Simulation summary

W₃Cr (Pm3̄n) by LAK (remark: doubtful) -> density of states within about 0.2 eV of the Fermi level 0.327 states/eV per atom
HfPdAgAl (F4̄3m) by HISS+SOC -> density of states within about 0.2 eV of the Fermi level 0.285 states/eV per atom, mean Fermi velocity 6.689 10⁵ m/s
HfTi₂GaB (P4/mmm) by DFT-PBEsol -> density of states within about 0.2 eV of the Fermi level 0.622 states/eV per atom, shear modulus (Hill average) 97.84 GPa, Young's modulus (Hill average) 236.9 GPa, elastic constant C11 318.0 GPa, elastic constant C12 49.25 GPa, elastic constant C13 39.22 GPa
HfTi₂O (Cmmm) by DFT-r2SCAN -> density of states within about 0.2 eV of the Fermi level 0.463 states/eV per atom, mean Fermi velocity 3.709 10⁵ m/s
SrBaBr₂ (R3̄m) by LDA (VWN) -> density of states within about 0.2 eV of the Fermi level 0.677 states/eV per atom, mean Fermi velocity 2.460 10⁵ m/s
ZrSnS2Se2 (Pm), at 6 GPa by PBEsol+SOC -> density of states within about 0.2 eV of the Fermi level 0.177 states/eV per atom
AuBiOTe (Cmme) by PBEsol+D3(BJ) -> density of states within about 0.2 eV of the Fermi level 0.024 states/eV per atom
AlY4Ga3 (P4/mmm) by DFT-r2SCAN -> density of states within about 0.2 eV of the Fermi level 0.380 states/eV per atom
MgTiNi4 (F-43m) by rMS-RPBEl -> density of states within about 0.2 eV of the Fermi level 0.716 states/eV per atom
AgCdBi (C2/m), on the lattice of AgZnBi by DFT-PBEsol -> density of states within about 0.2 eV of the Fermi level 0.221 states/eV per atom
L12 CrNi₃, +2% uniaxial strain along [001] by DFT-PBEsol -> density of states within about 0.2 eV of the Fermi level 1.125 states/eV per atom, mean Fermi velocity 2.075 10⁵ m/s, spin polarisation near the Fermi level 79.31 %, largest spin moment on one atom 2.027 μB, energy relative to the unstrained cell 2.839 meV/atom, uniaxial stress, positive in tension 4.193 GPa
D022 ZrAl₃ (I4/mmm) by AM05 -> density of states within about 0.2 eV of the Fermi level 0.344 states/eV per atom, mean Fermi velocity 5.917 10⁵ m/s
Al₃PTe₂ (I4/mmm) by TM -> density of states within about 0.2 eV of the Fermi level 0.229 states/eV per atom
BaCu₂Al (R3̄m) by MS0 -> density of states within about 0.2 eV of the Fermi level 0.499 states/eV per atom, mean Fermi velocity 5.966 10⁵ m/s
Ta₂CoAl₃ (R3̄m), +0.5% uniaxial strain along [11-20] by DFT-r2SCAN -> density of states within about 0.2 eV of the Fermi level 0.749 states/eV per atom, energy relative to the unstrained cell 0.330 meV/atom, uniaxial stress, positive in tension 1.438 GPa
InVO₂ (R3̄m), +3% shear strain between [0001] and [1-100] by HSE03 -> density of states within about 0.2 eV of the Fermi level 0.043 states/eV per atom, spin polarisation near the Fermi level -20.82 %, largest spin moment on one atom 1.667 μB, energy relative to the unstrained cell 1.549 meV/atom, shear stress 1.253 GPa
ZnPt2In (Pmm2) by BEEF-vdW -> density of states within about 0.2 eV of the Fermi level 0.286 states/eV per atom, mean Fermi velocity 10.46 10⁵ m/s
fluorite-type PtIn₂ by WC+SOC -> density of states within about 0.2 eV of the Fermi level 0.388 states/eV per atom, mean Fermi velocity 10.86 10⁵ m/s
Mn₂AlSi (P4/mmm) by DFT-r2SCAN -> density of states within about 0.2 eV of the Fermi level 0.711 states/eV per atom, mean Fermi velocity 2.994 10⁵ m/s, spin polarisation near the Fermi level -81.88 %, elastic constant C44 67.70 GPa
Sc3S2 (R-3m), +2.4% uniaxial strain along [0001], other dimensions held by LAK -> density of states within about 0.2 eV of the Fermi level 0.784 states/eV per atom
TiVAlN (P6̄m2), on the lattice of TiTaAlN by DFT-r2SCAN -> density of states within about 0.2 eV of the Fermi level 0.693 states/eV per atom
Y₄AsSbBi₂ (P2/m) by rev-vdW-DF2 -> density of states within about 0.2 eV of the Fermi level 0.150 states/eV per atom
DyCu₃Ga₂ (P6/mmm) by DFT-r2SCAN -> density of states within about 0.2 eV of the Fermi level 1.187 states/eV per atom, spin polarisation near the Fermi level -66.06 %, largest spin moment on one atom 4.688 μB
L12 Ni3Ge (Pm-3m) by OFR2 -> density of states within about 0.2 eV of the Fermi level 0.595 states/eV per atom, mean Fermi velocity 1.473 10⁵ m/s
Ta₂AlC MAX phase (P6₃/mmc), -2.4% biaxial strain in the (10-10) plane by PBEsol+SOC -> density of states within about 0.2 eV of the Fermi level 0.342 states/eV per atom
Pt₄GaSn (P4/mmm) by DFT-PBEsol (remark: doubtful) -> density of states within about 0.2 eV of the Fermi level 0.351 states/eV per atom
W₄MoC₄ (I4/m), on the lattice of Ta4MoC4 by DFT-r2SCAN -> density of states within about 0.2 eV of the Fermi level 0.466 states/eV per atom
V2S3Te (P3m1) by rVV10 -> density of states within about 0.2 eV of the Fermi level 0.612 states/eV per atom, spin polarisation near the Fermi level 38.13 %, shear modulus (Hill average) 17.08 GPa, Young's modulus (Hill average) 44.35 GPa, elastic constant C11 89.22 GPa, elastic constant C12 22.54 GPa
TaNbP2 (Pmm2) by r2SCAN+rVV10+SOC -> density of states within about 0.2 eV of the Fermi level 0.091 states/eV per atom
CaCuIn2 (Cmcm), at 2 GPa by vdW-DF-cx -> density of states within about 0.2 eV of the Fermi level 0.291 states/eV per atom
Zr₆Si₂Al (P6̄2m) by r2SCAN-L -> density of states within about 0.2 eV of the Fermi level 1.084 states/eV per atom
LaAgZnIn (F4̄3m) by SCAN -> density of states within about 0.2 eV of the Fermi level 0.374 states/eV per atom, mean Fermi velocity 8.281 10⁵ m/s